In₀.₉₃₇₅Ga₀.₀₆₂₅As₀.₅P₀.₄₃₇₅Sb₀.₀₆₂₅–indium arsenide heterointerface on InAs(001) | HSE06 + spin-orbit coupling | conduction band offset ΔEc (positive if lower in In₀.₉₃₇₅Ga₀.₀₆₂₅As₀.₅P₀.₄₃₇₅Sb₀.₀₆₂₅): -0.163 eV | valence band offset ΔEv (positive if lower in InAs): -0.002 eV | computed energy gap of In₀.₉₃₇₅Ga₀.₀₆₂₅As₀.₅P₀.₄₃₇₅Sb₀.₀₆₂₅: 0.465 eV | computed energy gap of InAs: 0.300 eV
In0.1875Al0.8125P/AlP0.875Sb0.125 on GaAs(001) | HSE06 + spin-orbit coupling | conduction band offset ΔEc (positive if lower in In₀.₁₈₇₅Al₀.₈₁₂₅P): -0.092 eV | valence band offset ΔEv (positive if lower in AlP₀.₈₇₅Sb₀.₁₂₅): -0.343 eV | computed energy gap of In₀.₁₈₇₅Al₀.₈₁₂₅P: 2.039 eV | computed energy gap of AlP₀.₈₇₅Sb₀.₁₂₅: 1.603 eV
indium phosphide–InₓAl₁₋ₓAs (x = 0.75) heterointerface on InAs₀.₆₈₇₅P₀.₃₁₂₅(001) | HSE06 + spin-orbit coupling | conduction band offset ΔEc (positive if lower in InP): -0.141 eV | valence band offset ΔEv (positive if lower in In₀.₇₅Al₀.₂₅As): -0.202 eV | computed energy gap of InP: 1.127 eV | computed energy gap of In₀.₇₅Al₀.₂₅As: 0.784 eV
InₓGa₁₋ₓAs (x = 0.875)–indium phosphide heterointerface on InP(110) | HSE06 + spin-orbit coupling | conduction band offset ΔEc (positive if lower in In₀.₈₇₅Ga₀.₁₂₅As): 0.389 eV | valence band offset ΔEv (positive if lower in InP): 0.585 eV | computed energy gap of In₀.₈₇₅Ga₀.₁₂₅As: 0.410 eV | computed energy gap of InP: 1.384 eV
AgNbO3/AgTa0.75Nb0.25O3 on PbGeO3(001) | a dielectric-dependent hybrid + spin-orbit coupling (remark: this method failed a lab check: barrier for electrons) | conduction band offset ΔEc (positive if lower in AgNbO₃): 0.523 eV
β-(AlₓIn₁₋ₓ)₂O₃ (x = 0.75)–β-(AlₓGa₁₋ₓ)₂O₃ (x = 0.125) heterointerface on β-Al₁.₅In₀.₅O₃(2̄01) | a dielectric-dependent hybrid + spin-orbit coupling | conduction band offset ΔEc (positive if lower in β-Al₁.₅In₀.₅O₃): -0.842 eV | computed energy gap of β-Al₁.₅In₀.₅O₃: 6.111 eV | computed energy gap of β-Al₀.₂₅Ga₁.₇₅O₃: 5.207 eV
β-Al0.75Ga1.25O3/β-Al0.25Ga1.75O3 on β-AlGaO3(010) | a dielectric-dependent hybrid + spin-orbit coupling | conduction band offset ΔEc (positive if lower in β-Al₀.₇₅Ga₁.₂₅O₃): -0.563 eV | computed energy gap of β-Al₀.₇₅Ga₁.₂₅O₃: 6.045 eV | computed energy gap of β-Al₀.₂₅Ga₁.₇₅O₃: 5.470 eV
germanium–Si₀.₅Ge₀.₃₇₅Sn₀.₁₂₅ heterointerface on Ge(001) | HSE06 + spin-orbit coupling | conduction band offset ΔEc (positive if lower in Ge): -0.156 eV | valence band offset ΔEv (positive if lower in Si₀.₅Ge₀.₃₇₅Sn₀.₁₂₅): 0.253 eV | computed energy gap of Ge: 0.716 eV | computed energy gap of Si₀.₅Ge₀.₃₇₅Sn₀.₁₂₅: 0.813 eV
Si₁₋ₓGeₓ (x = 0.3125)–Si₀.₈₇₅Ge₀.₀₆₂₅Sn₀.₀₆₂₅ heterointerface on Si₀.₉₀₆₂₅Ge₀.₀₉₃₇₅(001) | HSE06 + spin-orbit coupling | conduction band offset ΔEc (positive if lower in Si₀.₆₈₇₅Ge₀.₃₁₂₅): -0.102 eV | valence band offset ΔEv (positive if lower in Si₀.₈₇₅Ge₀.₀₆₂₅Sn₀.₀₆₂₅): 0.029 eV | computed energy gap of Si₀.₆₈₇₅Ge₀.₃₁₂₅: 0.940 eV | computed energy gap of Si₀.₈₇₅Ge₀.₀₆₂₅Sn₀.₀₆₂₅: 0.867 eV
CdS/Zn0.8125Mg0.1875S0.375Te0.625 on InP(001) | HSE06 + spin-orbit coupling | conduction band offset ΔEc (positive if lower in CdS): 1.048 eV | valence band offset ΔEv (positive if lower in Zn₀.₈₁₂₅Mg₀.₁₈₇₅S₀.₃₇₅Te₀.₆₂₅): -1.059 eV | computed energy gap of CdS: 2.092 eV | computed energy gap of Zn₀.₈₁₂₅Mg₀.₁₈₇₅S₀.₃₇₅Te₀.₆₂₅: 2.080 eV
In0.5625Ga0.4375As0.1875P0.8125/GaAs on GaAs(001) | HSE06 + spin-orbit coupling | conduction band offset ΔEc (positive if lower in In₀.₅₆₂₅Ga₀.₄₃₇₅As₀.₁₈₇₅P₀.₈₁₂₅): 0.002 eV | valence band offset ΔEv (positive if lower in GaAs): -0.286 eV | computed energy gap of In₀.₅₆₂₅Ga₀.₄₃₇₅As₀.₁₈₇₅P₀.₈₁₂₅: 1.588 eV | computed energy gap of GaAs: 1.304 eV
InₓGa₁₋ₓAs (x = 0.75)–InₓGa₁₋ₓP (x = 0.6875) heterointerface on InP(001) | HSE06 + spin-orbit coupling | conduction band offset ΔEc (positive if lower in In₀.₇₅Ga₀.₂₅As): 0.505 eV | valence band offset ΔEv (positive if lower in In₀.₆₈₇₅Ga₀.₃₁₂₅P): 0.376 eV | computed energy gap of In₀.₇₅Ga₀.₂₅As: 0.448 eV | computed energy gap of In₀.₆₈₇₅Ga₀.₃₁₂₅P: 1.329 eV